Relaxed structures from a DFT study of Si on Ga's site at the P core of the 90° Shockley partial in GaP (F-43m)

They can include metastable forms and reference structures, such as a clean host or a free molecule. Learned potentials proposed many of the starting structures, and made any amorphous part.

The defect in the dipole's cell (Ga287P288Si, charge -2, net moment 1 μB), relaxed in r2SCAN:
576
Lattice="18.8726 -18.9398 0.0166 21.1277 18.9398 -0.0294 0 0 15.4207" pbc="T T T"
P 10.552 -9.895 0.01
P 19.543 -6.714 0.002
Ga 28.368 -5.964 0.003
Ga 8.271 -5.881 0.01
P 21.893 -3.552 -0.001
P 28.433 -3.62 0.008
P 34.837 -3.633 0.028
P 8.184 -3.518 0.009
Ga 3.665 -2.753 0.009
Ga 17.499 -2.762 -0.003
Ga 24.123 -2.75 -0.005
P 17.83 -0.412 -0.002
Ga 34.381 0.27 0.03
Ga 1.066 0.395 0.013
Ga 7.6 0.395 0.044
P 34.022 2.646 -0.004
P 20.324 2.757 -0.006
P 27.003 2.751 0.009
Ga 16.002 3.608 -0.005
Ga 22.562 3.562 -0.002
P 29.4 5.842 0.011
P 16.072 5.95 -0.003
P 22.676 5.924 -0.006
Ga 31.659 6.634 -0.009
Ga 18.277 6.723 -0.009
Ga 24.915 6.711 0
P 18.298 9.073 -0.008
P 24.953 9.077 -0.008
Ga 13.879 9.827 0.012
Ga 20.507 9.87 -0.014
Ga 27.193 9.863 0
P 13.855 12.165 0.042
P 20.471 12.227 -0.018
P 27.17 12.233 -0.014
Ga 16.046 12.97 -0.001
Ga 22.683 13.022 -0.019
P 22.58 15.38 -0.027
Ga 18.121 16.159 -0.018
Ga 30.621 -2.814 0.057
P 30.957 -0.497 0.069
P 3.315 -0.398 0.065
Ga 29.315 3.448 0.065
Ga 13.389 0.589 0.231
Ga 11.165 0.588 1.292
P 11.777 -3.434 1.785
P 10.549 2.834 1.821
P 16.304 -16.187 1.926
Ga 18.518 -15.382 1.933
P 18.418 -13.02 1.93
P 25.041 -12.973 1.909
Ga 13.898 -12.275 1.938
Ga 20.635 -12.228 1.929
P 13.905 -9.881 1.929
P 20.609 -9.866 1.927
P 27.223 -9.845 1.907
Ga 16.149 -9.079 1.934
Ga 22.824 -9.066 1.926
Ga 29.446 -9.114 1.916
Ga 9.441 -9.045 1.941
P 29.443 -6.782 1.918
P 16.195 -6.704 1.937
P 22.857 -6.709 1.925
P 9.455 -6.642 1.931
Ga 18.443 -5.919 1.932
Ga 25.076 -5.929 1.921
Ga 11.714 -5.824 1.868
P 18.571 -3.554 1.939
P 25.168 -3.571 1.919
P 4.836 -3.527 1.943
Ga 20.82 -2.751 1.929
Ga 27.384 -2.803 1.918
Ga 14.128 -2.702 1.901
P 33.303 -0.486 1.942
P 21.098 -0.395 1.935
P 27.653 -0.448 1.883
Ga 23.34 0.416 1.918
Ga 37.771 0.39 1.887
P 4.072 2.767 1.919
P 17.036 2.756 1.923
P 23.658 2.768 1.931
Ga 32.833 3.385 1.928
Ga 6.24 3.618 1.886
Ga 19.249 3.554 1.927
Ga 12.712 3.676 1.893
P 32.785 5.807 1.917
P 19.357 5.915 1.92
P 26.034 5.918 1.932
P 12.76 6.004 1.916
Ga 14.977 6.722 1.923
Ga 21.576 6.718 1.922
Ga 8.368 6.756 1.867
P 14.987 9.062 1.932
P 21.614 9.08 1.917
P 28.333 9.058 1.926
Ga 17.191 9.847 1.92
Ga 23.839 9.879 1.918
P 17.159 12.193 1.919
P 23.817 12.243 1.912
Ga 19.352 13.007 1.91
Ga 26.046 13.048 1.916
P 19.252 15.36 1.901
Ga 21.437 16.169 1.899
P 21.133 18.529 1.898
Ga 31.624 -5.956 1.977
P 31.596 -3.61 2.037
Ga 33.772 -2.76 1.952
Ga 7.067 -2.682 1.975
P 14.636 -0.385 1.975
Ga 4.459 0.41 1.976
Ga 16.833 0.392 1.951
P 30.479 2.627 1.989
Ga 25.931 3.55 1.951
Ga 28.303 6.662 1.952
P 6.746 -0.325 2.096
Ga 29.92 0.294 2.056
P 11.317 -0.35 3.518
Ga 34.512 0.354 3.711
Ga 26.12 -9.099 3.84
Ga 12.792 -9.037 3.849
P 26.125 -6.76 3.847
P 12.816 -6.64 3.83
Ga 28.347 -6.064 3.843
P 28.351 -3.75 3.828
P 34.866 -3.619 3.849
Ga 24.129 -2.759 3.847
Ga 10.761 -2.645 3.764
P 24.394 -0.402 3.844
P 36.764 -0.412 3.832
Ga 1.085 0.403 3.841
Ga 26.618 0.376 3.781
P 34.078 2.713 3.84
P 13.736 2.767 3.809
P 7.28 2.894 3.836
Ga 15.945 3.543 3.843
Ga 36.296 3.548 3.827
Ga 9.476 3.667 3.766
P 16.043 5.903 3.847
P 22.685 5.933 3.849
P 9.466 6.007 3.789
Ga 18.254 6.693 3.845
Ga 31.677 6.659 3.844
Ga 11.671 6.76 3.841
P 18.288 9.048 3.842
P 11.667 9.094 3.844
P 24.973 9.102 3.845
Ga 20.496 9.858 3.843
Ga 27.219 9.902 3.845
P 20.466 12.216 3.836
P 27.225 12.292 3.837
Ga 16.059 12.979 3.845
Ga 22.676 13.016 3.836
P 22.569 15.374 3.829
Ga 18.153 16.168 3.83
P 19.642 -16.175 3.862
Ga 21.847 -15.377 3.865
P 15.074 -13.024 3.86
P 21.743 -13.018 3.858
Ga 17.301 -12.23 3.859
Ga 23.946 -12.223 3.85
P 10.559 -9.877 3.866
P 17.28 -9.864 3.857
P 23.911 -9.87 3.851
Ga 19.509 -9.075 3.856
P 19.553 -6.712 3.856
Ga 15.083 -5.879 3.863
Ga 21.778 -5.912 3.853
Ga 8.344 -5.776 3.865
P 21.901 -3.552 3.853
P 15.182 -3.508 3.873
P 8.366 -3.36 3.87
Ga 3.646 -2.76 3.86
Ga 17.474 -2.744 3.867
P 3.316 -0.401 3.86
P 17.811 -0.394 3.923
Ga 13.527 0.387 3.884
Ga 20.058 0.403 3.889
P 27.065 2.716 3.867
P 20.33 2.761 3.857
Ga 29.413 3.423 3.93
Ga 22.568 3.567 3.857
P 29.426 5.832 3.89
Ga 24.925 6.73 3.852
Ga 13.883 9.84 3.852
P 13.866 12.179 3.863
Ga 30.481 -2.891 3.996
Ga 7.734 0.588 4.095
P 29.936 -0.591 4.483
Ga 9.951 0.583 5.16
P 27.891 -0.581 5.511
Ga 27.387 -2.881 5.743
P 33.544 -0.448 5.663
Ga 37.824 0.406 5.747
P 10.518 2.831 5.677
Ga 12.719 3.586 5.744
Ga 8.371 6.746 5.733
P 16.313 -16.177 5.793
Ga 18.529 -15.379 5.795
P 18.424 -13.015 5.791
P 25.038 -12.973 5.792
Ga 13.946 -12.223 5.785
Ga 20.641 -12.227 5.789
P 20.612 -9.864 5.786
P 13.928 -9.846 5.775
P 27.224 -9.848 5.769
Ga 16.169 -9.063 5.784
Ga 22.826 -9.067 5.778
Ga 29.44 -9.097 5.791
Ga 9.443 -9.037 5.791
P 29.442 -6.761 5.794
P 16.213 -6.697 5.779
P 22.859 -6.71 5.781
P 9.454 -6.639 5.792
Ga 31.654 -6.021 5.817
Ga 18.458 -5.914 5.784
Ga 25.079 -5.941 5.777
Ga 11.711 -5.822 5.776
P 4.813 -3.551 5.781
P 18.591 -3.553 5.782
P 25.166 -3.587 5.777
P 11.764 -3.43 5.775
Ga 20.84 -2.751 5.785
Ga 33.771 -2.815 5.755
Ga 7.029 -2.697 5.78
Ga 14.085 -2.68 5.823
P 21.158 -0.398 5.797
Ga 4.302 0.402 5.821
Ga 16.672 0.402 5.841
Ga 23.395 0.417 5.787
P 4.061 2.771 5.783
P 17.011 2.755 5.78
P 23.675 2.772 5.779
Ga 19.235 3.547 5.776
Ga 32.942 3.525 5.78
Ga 6.24 3.618 5.785
Ga 25.946 3.551 5.766
P 12.748 5.942 5.756
P 19.35 5.91 5.774
P 26.039 5.922 5.776
P 32.844 5.9 5.773
Ga 14.959 6.703 5.77
Ga 21.57 6.713 5.772
Ga 28.3 6.693 5.787
P 14.979 9.05 5.773
P 21.611 9.075 5.77
P 28.331 9.079 5.775
Ga 17.189 9.831 5.767
Ga 23.835 9.872 5.769
P 17.167 12.177 5.758
P 23.809 12.233 5.763
Ga 19.358 13.004 5.764
Ga 26.036 13.031 5.76
P 19.266 15.361 5.755
Ga 21.453 16.176 5.762
P 21.191 18.542 5.765
P 31.632 -3.686 5.858
P 6.491 -0.38 5.852
P 14.38 -0.326 5.944
P 30.701 2.682 5.868
Ga 31.371 0.374 6.073
P 9.799 -0.372 7.367
Ga 10.408 -2.667 7.614
P 24.577 -0.396 7.647
Ga 26.905 0.391 7.61
Ga 34.568 0.352 7.582
Ga 9.49 3.636 7.621
P 19.642 -16.174 7.73
Ga 21.844 -15.373 7.727
P 15.071 -13.019 7.72
P 21.749 -13.008 7.719
Ga 17.302 -12.225 7.721
Ga 23.945 -12.18 7.709
P 10.561 -9.863 7.724
P 17.28 -9.857 7.717
P 23.926 -9.829 7.708
Ga 12.804 -9.056 7.707
Ga 19.511 -9.068 7.715
Ga 26.143 -9.054 7.697
P 12.846 -6.676 7.685
P 19.556 -6.702 7.715
P 26.173 -6.7 7.706
Ga 8.271 -5.879 7.721
Ga 15.106 -5.903 7.71
Ga 21.788 -5.906 7.712
Ga 28.393 -5.938 7.72
P 34.869 -3.656 7.666
P 28.463 -3.574 7.714
P 8.184 -3.516 7.721
P 15.234 -3.541 7.706
P 21.922 -3.541 7.713
Ga 3.672 -2.753 7.725
Ga 17.505 -2.756 7.712
Ga 24.162 -2.742 7.706
P 17.838 -0.406 7.714
P 36.783 -0.424 7.674
Ga 20.072 0.403 7.705
P 27.114 2.746 7.664
P 34.081 2.701 7.71
P 7.331 2.781 7.692
P 20.325 2.761 7.704
P 13.806 2.889 7.698
Ga 29.43 3.478 7.734
Ga 15.996 3.612 7.704
Ga 22.564 3.565 7.697
Ga 36.303 3.552 7.702
P 22.676 5.927 7.701
P 29.43 5.87 7.709
P 9.459 5.979 7.656
P 16.068 5.954 7.701
Ga 11.669 6.729 7.683
Ga 18.274 6.723 7.701
Ga 24.916 6.714 7.697
Ga 31.681 6.679 7.699
P 11.666 9.068 7.694
P 18.299 9.071 7.699
P 24.954 9.08 7.698
Ga 13.885 9.811 7.706
Ga 20.507 9.87 7.698
Ga 27.193 9.868 7.702
P 13.87 12.147 7.723
P 20.475 12.226 7.694
P 27.17 12.237 7.695
Ga 16.066 12.942 7.68
Ga 22.687 13.023 7.694
P 22.587 15.381 7.691
Ga 18.152 16.147 7.679
Ga 30.699 -2.895 7.85
P 3.333 -0.397 7.79
Ga 1.094 0.403 7.75
Ga 7.597 0.395 7.757
Ga 13.384 0.59 7.943
P 31.325 -0.607 8.291
Ga 11.162 0.588 9.003
P 33.348 -0.624 9.331
P 11.777 -3.432 9.497
P 10.548 2.833 9.532
P 18.421 -13.016 9.649
P 25.042 -12.971 9.622
Ga 13.905 -12.267 9.647
Ga 20.64 -12.222 9.645
P 13.909 -9.875 9.641
P 20.617 -9.859 9.641
P 27.22 -9.842 9.623
Ga 16.153 -9.075 9.646
Ga 22.833 -9.055 9.639
Ga 29.437 -9.108 9.637
P 29.435 -6.771 9.647
P 16.201 -6.7 9.649
P 22.876 -6.696 9.639
P 9.455 -6.638 9.645
Ga 18.45 -5.914 9.644
Ga 25.097 -5.908 9.635
Ga 11.714 -5.821 9.582
P 18.585 -3.548 9.649
P 25.213 -3.546 9.636
Ga 33.789 -2.939 9.6
Ga 27.439 -2.773 9.65
Ga 14.128 -2.7 9.612
Ga 20.839 -2.745 9.637
P 21.164 -0.391 9.625
P 27.788 -0.421 9.623
Ga 23.442 0.407 9.586
Ga 37.767 0.396 9.627
P 4.074 2.768 9.635
P 17.034 2.761 9.631
P 23.68 2.766 9.611
Ga 32.823 3.41 9.63
Ga 25.95 3.539 9.597
Ga 6.241 3.62 9.6
Ga 19.248 3.559 9.633
Ga 12.71 3.675 9.604
P 32.79 5.823 9.623
P 19.355 5.919 9.63
P 26.042 5.912 9.615
P 12.76 6.001 9.627
Ga 14.978 6.718 9.631
Ga 21.575 6.719 9.629
Ga 28.301 6.682 9.637
Ga 8.367 6.757 9.582
P 14.988 9.055 9.636
P 21.613 9.081 9.628
P 28.332 9.072 9.629
Ga 17.192 9.841 9.627
Ga 23.839 9.877 9.627
P 17.161 12.187 9.621
P 23.817 12.242 9.625
Ga 19.354 13.001 9.621
Ga 26.046 13.046 9.628
P 19.252 15.356 9.613
Ga 21.439 16.169 9.614
P 21.128 18.53 9.624
P 16.31 -16.184 9.658
Ga 18.527 -15.377 9.658
Ga 9.443 -9.038 9.656
Ga 31.655 -6.083 9.693
P 4.837 -3.529 9.659
Ga 7.067 -2.683 9.689
P 14.635 -0.384 9.684
Ga 4.465 0.411 9.701
Ga 16.83 0.396 9.659
P 30.473 2.686 9.71
P 31.642 -3.769 9.768
P 6.75 -0.326 9.812
Ga 30.008 0.36 9.948
P 11.317 -0.35 11.229
P 12.815 -6.647 11.542
Ga 10.761 -2.645 11.476
P 24.449 -0.389 11.55
P 36.616 -0.433 11.487
Ga 34.278 0.284 11.49
Ga 26.685 0.423 11.518
P 34.003 2.651 11.541
P 13.739 2.767 11.519
P 7.282 2.892 11.547
Ga 36.252 3.506 11.548
Ga 22.578 3.561 11.546
Ga 9.477 3.664 11.477
P 9.465 6.003 11.5
Ga 24.93 6.718 11.548
P 24.975 9.093 11.549
P 27.225 12.289 11.55
Ga 22.672 13.013 11.55
P 22.562 15.372 11.545
Ga 18.135 16.159 11.533
P 19.647 -16.176 11.581
Ga 21.851 -15.372 11.58
P 15.042 -13.06 11.573
P 21.748 -13.012 11.571
Ga 17.279 -12.25 11.575
Ga 23.952 -12.209 11.564
P 10.555 -9.89 11.579
P 17.27 -9.879 11.569
P 23.924 -9.85 11.564
Ga 19.503 -9.08 11.568
Ga 26.135 -9.065 11.555
Ga 12.787 -9.046 11.563
P 19.555 -6.715 11.566
P 26.158 -6.713 11.564
Ga 28.376 -5.966 11.576
Ga 15.081 -5.883 11.574
Ga 21.784 -5.908 11.563
Ga 8.343 -5.777 11.578
P 28.438 -3.616 11.58
P 34.859 -3.645 11.561
P 15.183 -3.51 11.582
P 21.918 -3.546 11.562
P 8.367 -3.362 11.583
Ga 3.641 -2.762 11.575
Ga 17.475 -2.743 11.571
Ga 24.152 -2.745 11.56
P 3.306 -0.403 11.577
P 17.823 -0.393 11.619
Ga 1.071 0.399 11.567
Ga 13.527 0.387 11.594
Ga 20.077 0.402 11.57
P 20.338 2.76 11.555
P 27.016 2.764 11.555
Ga 15.946 3.546 11.554
Ga 29.316 3.492 11.61
P 16.042 5.907 11.56
P 22.689 5.927 11.55
P 29.399 5.872 11.589
Ga 31.664 6.642 11.559
Ga 18.254 6.698 11.558
Ga 11.67 6.753 11.551
P 11.666 9.086 11.554
P 18.284 9.055 11.558
Ga 13.892 9.8 11.573
Ga 20.494 9.858 11.555
Ga 27.218 9.9 11.555
P 13.879 12.125 11.597
P 20.46 12.216 11.553
Ga 16.06 12.952 11.553
Ga 30.633 -2.855 11.693
Ga 7.738 0.587 11.809
P 31.002 -0.535 11.871
Ga 9.954 0.582 12.873
Ga 37.7 0.373 13.448
P 10.521 2.83 13.387
Ga 8.37 6.744 13.442
P 16.284 -16.198 13.5
Ga 18.508 -15.392 13.503
P 18.411 -13.027 13.501
P 25.038 -12.974 13.502
Ga 13.88 -12.301 13.499
Ga 20.632 -12.23 13.498
P 13.896 -9.901 13.485
P 20.611 -9.864 13.496
P 27.221 -9.851 13.479
Ga 16.142 -9.096 13.493
Ga 22.827 -9.057 13.488
Ga 29.434 -9.102 13.495
Ga 9.44 -9.047 13.504
P 29.434 -6.77 13.502
P 16.198 -6.721 13.487
P 22.868 -6.696 13.491
P 9.453 -6.646 13.503
Ga 31.648 -6.053 13.537
Ga 18.446 -5.927 13.49
Ga 25.09 -5.905 13.49
Ga 11.709 -5.827 13.487
P 4.812 -3.555 13.492
P 18.581 -3.564 13.486
P 25.199 -3.54 13.494
P 11.765 -3.433 13.485
Ga 33.781 -2.863 13.5
Ga 20.83 -2.757 13.485
Ga 27.431 -2.779 13.506
Ga 7.028 -2.699 13.49
Ga 14.086 -2.681 13.53
P 33.402 -0.566 13.462
P 21.141 -0.403 13.489
P 27.722 -0.387 13.476
Ga 4.303 0.4 13.53
Ga 16.679 0.401 13.541
Ga 23.369 0.418 13.473
P 30.386 2.55 13.545
P 4.066 2.769 13.493
P 17.017 2.755 13.487
P 23.655 2.772 13.486
Ga 32.795 3.323 13.5
Ga 19.243 3.545 13.481
Ga 6.242 3.618 13.495
Ga 12.722 3.584 13.454
Ga 25.914 3.564 13.491
P 32.761 5.764 13.481
P 12.751 5.939 13.466
P 19.353 5.909 13.483
P 26.027 5.928 13.488
Ga 14.962 6.7 13.49
Ga 21.576 6.707 13.48
Ga 28.285 6.695 13.509
P 14.98 9.045 13.505
P 21.611 9.07 13.48
P 28.325 9.079 13.491
Ga 17.184 9.841 13.487
Ga 23.837 9.863 13.478
P 17.152 12.19 13.49
P 23.808 12.226 13.473
Ga 19.344 13.01 13.478
Ga 26.035 13.026 13.472
P 19.239 15.367 13.472
Ga 21.429 16.176 13.471
P 21.113 18.538 13.459
P 31.641 -3.743 13.584
P 6.491 -0.382 13.562
Si 29.922 0.247 13.645
P 14.384 -0.327 13.65
P 9.802 -0.373 15.078
Ga 10.409 -2.668 15.323
Ga 9.492 3.636 15.331
P 19.637 -16.18 15.429
Ga 21.839 -15.378 15.431
P 15.044 -13.05 15.427
P 21.744 -13.014 15.425
Ga 17.278 -12.243 15.427
Ga 23.939 -12.186 15.417
P 17.266 -9.873 15.425
P 23.918 -9.837 15.417
Ga 12.791 -9.077 15.414
Ga 19.498 -9.079 15.422
Ga 26.132 -9.065 15.405
P 12.84 -6.691 15.393
P 26.153 -6.716 15.414
Ga 15.098 -5.913 15.417
Ga 21.772 -5.915 15.419
P 15.229 -3.549 15.413
P 24.403 -0.393 15.407
P 36.683 -0.429 15.396
Ga 20.06 0.401 15.407
Ga 26.638 0.41 15.401
P 7.333 2.78 15.401
P 13.81 2.889 15.408
Ga 36.248 3.516 15.399
P 9.461 5.978 15.364
Ga 11.671 6.726 15.39
P 11.668 9.063 15.396
